crystal & symmetry & system & method & remark & result \\
\hline
ordered MoReS$_{2.5}$Se$_{1.5}$ & Cm & +3.6% biaxial strain in the (100) plane, other dimensions held & PBE+D3(BJ) & - & energy relative to the unstrained cell 24.37 meV/atom; mean in-plane stress, positive in tension 5.190 GPa \\
Br1 Ga1 S1 & Pmmn & - & PBE+D3(BJ) & without LO-TO splitting & highest zone-center phonon frequency 335 cm⁻¹ \\
ordered NaCuSe$_{0.5}$Te$_{0.5}$ & P4mm & - & PET-OMAD-S (machine-learned potential) & without LO-TO splitting & highest zone-center phonon frequency 181 cm⁻¹ \\
B2 Ru1 & Pmmn & +2.4% biaxial strain in the (001) plane, other dimensions held & r2SCAN meta-GGA & - & density of states within about 0.2 eV of the Fermi level 0.192 states/eV per atom; energy relative to the unstrained cell 20.95 meV/atom; mean in-plane stress, positive in tension 14.79 GPa \\